Computed values

Compound & Space group & Case & Functional & Remark & Result \\
\hline
Zn$_{3}$Ga$_{2}$Se$_{6}$ & C2, #5 & selenium-site vacancy (V$_{\mathrm{Se}}$) & r2SCAN, against HSE06's band edges & - & defect's donor level, below the conduction-band bottom 1.37 eV; defect's deepest level, from the nearer band edge 0.80 eV \\
α-Bi2O3 & P21/c & Co on Bi's site & r2SCAN, against HSE06's band edges & - & defect's donor level, below the conduction-band bottom 2.50 eV; defect's acceptor level, above the valence-band top 1.72 eV; defect's deepest level, from the nearer band edge 1.65 eV \\
GaAl3N4 & Pm & Fe on Ga's site & r2SCAN, against HSE06's band edges & - & defect's donor level, below the conduction-band bottom 4.00 eV; defect's acceptor level, above the valence-band top 3.63 eV; defect's deepest level, from the nearer band edge 1.30 eV \\
InAl2P3 & Cc & interstitial H & r2SCAN, against HSE06's band edges & - & defect's donor level, below the conduction-band bottom 0.93 eV; defect's deepest level, from the nearer band edge 0.93 eV; defect's acceptor level, above the valence-band top 1.39 eV; formation energy of interstitial H⁺ at the valence-band top 0.72 eV \\
In7Te10 & R32 & interstitial Mg & r2SCAN+rVV10, against HSE06's band edges & - & defect's donor level, below the conduction-band bottom 1.01 eV; defect's deepest level, from the nearer band edge 0.71 eV \\
MgCd$_{2}$Te$_{3}$ & Cc, #9 & carbon interstitial (C$_{\mathrm{i}}$) & r2SCAN+rVV10, against HSE06's band edges & - & defect's donor level, below the conduction-band bottom 1.53 eV; defect's acceptor level, above the valence-band top 1.85 eV; defect's deepest level, from the nearer band edge 0.62 eV \\
rock-salt SrO & Fm-3m & interstitial H & r2SCAN, against HSE06's band edges & - & defect's donor level, below the conduction-band bottom 1.42 eV; defect's acceptor level, above the valence-band top 3.38 eV; defect's deepest level, from the nearer band edge 1.42 eV; formation energy of interstitial H⁺ at the valence-band top, from H2 gas -1.28 eV \\
AgCuHgSiSe4 & I-4 & interstitial F & r2SCAN, against HSE06's band edges & - & defect's donor level, below the conduction-band bottom 0.40 eV; defect's acceptor level, above the valence-band top 0.45 eV; defect's deepest level, from the nearer band edge 0.40 eV \\
Sr$_{2}$La$_{2}$O$_{5}$ & Cmce, #64 & potassium interstitial (K$_{\mathrm{i}}$) & r2SCAN, against HSE06's band edges & - & defect's donor level, below the conduction-band bottom 0.29 eV; defect's deepest level, from the nearer band edge 0.29 eV \\
Cu$_{2}$CdSnSe$_{2}$S$_{2}$ & C2, #5 & nickel interstitial (Ni$_{\mathrm{i}}$) & r2SCAN, against HSE06's band edges & - & defect's donor level, below the conduction-band bottom 0.24 eV; defect's deepest level, from the nearer band edge 0.24 eV \\
Zn2SiO4 & Pbca & As on Si's site & r2SCAN, against HSE06's band edges & - & defect's donor level, below the conduction-band bottom 1.13 eV; defect's deepest level, from the nearer band edge 1.13 eV \\
Ag$_{4}$CdGe$_{2}$S$_{7}$ & Cc, #9 & hydrogen interstitial (H$_{\mathrm{i}}$) & r2SCAN, against HSE06's band edges & - & defect's donor level, below the conduction-band bottom 0.36 eV; defect's deepest level, from the nearer band edge 0.36 eV; defect's acceptor level, above the valence-band top 1.49 eV; formation energy of interstitial H⁺ at the valence-band top 0.14 eV \\
In2SbAs & P-4m2 & interstitial Ag & a hydrogen-like model (on r2SCAN+rVV10's band mass) & a hydrogen-like estimate & defect's donor level, below the conduction-band bottom 0.00 eV; defect's deepest level, from the nearer band edge 0.00 eV \\
Sc2GeSe4 & Fd-3m & Sb on Se's site & r2SCAN+rVV10, against HSE06's band edges & - & defect's donor level, below the conduction-band bottom 1.03 eV; defect's acceptor level, above the valence-band top 0.22 eV; defect's deepest level, from the nearer band edge 0.22 eV \\
AgPS & Pnma, #62 & hydrogen interstitial (H$_{\mathrm{i}}$) & r2SCAN, against HSE06's band edges & - & defect's donor level, below the conduction-band bottom 0.32 eV; defect's deepest level, from the nearer band edge 0.32 eV; defect's acceptor level, above the valence-band top 0.57 eV; formation energy of interstitial H⁺ at the valence-band top 1.09 eV \\
LiNb3O8 & P21/c & Mo on Nb's site & r2SCAN, against HSE06's band edges & - & defect's donor level, below the conduction-band bottom 1.14 eV; defect's acceptor level, above the valence-band top 3.90 eV; defect's deepest level, from the nearer band edge 1.14 eV; peak of the defect's emission 2.60 eV; defect's classical barrier to capture 1.86 eV \\
As$_{4}$Se$_{3}$ & Pnma, #62 & phosphorus-on-selenium substitution (P$_{\mathrm{Se}}$) & r2SCAN+rVV10, against HSE06's band edges & - & defect's donor level, below the conduction-band bottom 1.84 eV; defect's acceptor level, above the valence-band top 0.97 eV; defect's deepest level, from the nearer band edge 0.97 eV \\
Zn$_{2}$GaO$_{2}$N & Cmc2$_{1}$, #36 & copper interstitial (Cu$_{\mathrm{i}}$) & a hydrogen-like model (on r2SCAN's band mass) & a hydrogen-like estimate & defect's donor level, below the conduction-band bottom 0.03 eV \\
ordered CdTe$_{0.875}$Se$_{0.125}$ & F-43m, #216 & chlorine interstitial (Cl$_{\mathrm{i}}$) & r2SCAN+rVV10, against HSE06's band edges & - & defect's donor level, below the conduction-band bottom 0.86 eV; defect's acceptor level, above the valence-band top 0.54 eV; defect's deepest level, from the nearer band edge 0.54 eV \\
monoclinic WO$_{3}$ & P2$_{1}$/c, #14 & tantalum-on-tungsten substitution (Ta$_{\mathrm{W}}$) & r2SCAN, against HSE06's band edges & - & defect's donor level, below the conduction-band bottom 1.90 eV; defect's acceptor level, above the valence-band top 1.00 eV; defect's deepest level, from the nearer band edge 1.00 eV \\
Ca$_{3}$GeO & Pnma, #62 & arsenic-on-germanium substitution (As$_{\mathrm{Ge}}$) & a hydrogen-like model (on r2SCAN's band mass) & a hydrogen-like estimate & defect's donor level, below the conduction-band bottom 0.00 eV; defect's deepest level, from the nearer band edge 0.00 eV \\
alpha-Mg$_{2}$C$_{3}$ & - & hydrogen interstitial (H$_{\mathrm{i}}$) & r2SCAN, against HSE06's band edges & - & defect's donor level, below the conduction-band bottom 0.96 eV; defect's deepest level, from the nearer band edge 0.96 eV; formation energy of interstitial H⁺ at the valence-band top 0.32 eV \\
Pb3ZrTi2O9 & Pmm2 & Sb on Ti's site & r2SCAN, against HSE06's band edges & - & defect's donor level, below the conduction-band bottom 0.84 eV; defect's acceptor level, above the valence-band top 2.55 eV; defect's deepest level, from the nearer band edge 0.84 eV; peak of the defect's emission 1.11 eV; defect's classical barrier to capture 0.29 eV \\
MgCdSi2P4 & I-4 & Cu on Cd's site & r2SCAN, against HSE06's band edges & - & defect's donor level, below the conduction-band bottom 1.95 eV; defect's acceptor level, above the valence-band top 0.80 eV; defect's deepest level, from the nearer band edge 0.80 eV; peak of the defect's emission 1.19 eV; defect's classical barrier to capture 2.85 eV \\